{"compound": "CoNiSi4", "space_group": "Pmmn, #59", "method": "GGA-PBEsol", "lattice constant a [Å]": 3.762, "lattice constant b [Å]": 5.338, "lattice constant c [Å]": 7.555}
{"compound": "Y2Ni2Al", "space_group": "Immm, #71", "method": "GGA-PBEsol", "lattice constant a [Å]": 4.128, "lattice constant b [Å]": 5.336, "lattice constant c [Å]": 8.247, "density [g/cm³]": 5.891, "mean distance to the nearest neighbour [Å]": 2.629, "shortest distance between two atoms [Å]": 2.483}